- a shorted capacitor of polar (Pca21) Hf0.5Zr0.5O2 (111) between Ir(111) electrodes, 6 cation planes thick, ordered alloy, fcc Ir strained to fit the film, abrupt single-domain model, polarization counted from cubic fluorite, with 1/2 N added for each outermost cation at its top interface, polarized away from the top interface: r2SCAN+rVV10 (remark: not checked against measurements) n-type Schottky barrier shift at the top interface with respect to the stoichiometric case 0.69 eV
- a shorted capacitor of polar (Pca21) Hf0.5Zr0.5O2 (001) between RuAl(110) electrodes, 8 cation planes thick, ordered alloy, CsCl-type RuAl strained to fit the film, abrupt single-domain model, polarization counted from cubic fluorite, with 1/2 N added for each outermost cation at its top interface, polarized toward the top interface: TASK on r2SCAN+rVV10 geometries (remark: not checked against measurements) n-type Schottky barrier shift at the top interface with respect to the stoichiometric case -0.33 eV
- a shorted capacitor of polar (Pca21) ZrO2 (001) between Ti-ended TiN(111) electrodes, 8 cation planes thick, rock-salt TiN strained to fit the film, abrupt single-domain model, polarization counted from cubic fluorite, with 1/2 O removed for each outermost cation at its top interface, polarized toward the top interface: PBEsol on r2SCAN+rVV10 geometries (remark: not checked against measurements; a band edge is near the Fermi level in r2SCAN+rVV10, so carriers may spill into the film; electrons in the film probably pin an interface's barrier; a band edge is near the Fermi level in r2SCAN+rVV10, so carriers may spill into the film in the reference capacitor; electrons in the film probably pin an interface's barrier in the reference capacitor) n-type Schottky barrier shift at the top interface with respect to the stoichiometric case -0.03 eV